{"formula": "gaseous CuCl(CNMe)", "case": "name: chloro(methyl isocyanide)copper", "xc": "binary-encounter-Bethe (BEB) theory on G0W0 levels//ωB97X-D3(BJ)", "remark": "not checked against measurements", "total electron-impact ionization cross section at 10 eV [Å²]": 0.185, "total electron-impact ionization cross section at 12 eV [Å²]": 0.889, "total electron-impact ionization cross section at 15 eV [Å²]": 2.11, "total electron-impact ionization cross section at 20 eV [Å²]": 4.38, "total electron-impact ionization cross section at 30 eV [Å²]": 8.12, "total electron-impact ionization cross section at 50 eV [Å²]": 11.7}